Computed values

At the PET-MAD-S 1.6 (machine-learned potential) level, monoclinic sodium silver bromide NaAg4Br5 (#12) shows a mean atomic volume of 24.7 A^3/atom. According to DFT (PBEsol), orthorhombic hafnium platinum silicide HfPtSi2 (#31) has a mean atomic volume of 15.2 A^3/atom.